Al$_4$PAs$_2$Sb (space group R3m) | GGA-PBEsol (remark: doubtful) | low-frequency dielectric constant 12
Rb$_2$SBr$_4$I$_2$ (space group C2/m) | GGA-PBEsol (remark: doubtful) | low-frequency dielectric constant 12
magnesium cadmium zinc oxide Mg$_2$CdZnO$_4$ (space group I$\bar{4}$2m), +1.6% biaxial strain in the (001) plane | r²SCAN | low-frequency dielectric constant 7
zinc nitride ZnN$_6$ (space group C2), -1.6% biaxial strain in the (001) plane | GGA-PBEsol | low-frequency dielectric constant 5
barium strontium calcium sulfide BaSr$_2$CaS$_4$ (space group Cmmm) | r²SCAN | low-frequency dielectric constant 11
Cs2SeI4 (space group I4/mmm), +1.2% biaxial strain in the (001) plane | r²SCAN | low-frequency dielectric constant 7
Li$_2$InBS$_4$ (space group I$\bar{4}$) | GGA-PBEsol | low-frequency dielectric constant 8
La$_2$Sn$_2$S$_3$OCl$_2$ (space group Pm), on the lattice of La2Pb2S3OCl2 | r²SCAN | low-frequency dielectric constant 12
barium calcium telluride Ba$_3$CaTe$_4$ (space group Cmmm), +2% biaxial strain in the (001) plane, other dimensions held | r²SCAN | low-frequency dielectric constant 14
Ca$_2$CdSeO$_6$ (space group R$\bar{3}$) | r²SCAN | low-frequency dielectric constant 17
Zn$_4$Si$_3$GeN$_8$ (space group P1) | r²SCAN | low-frequency dielectric constant 10
InGa3Al2P6 (space group P3m1) | GGA-PBEsol (remark: doubtful) | low-frequency dielectric constant 12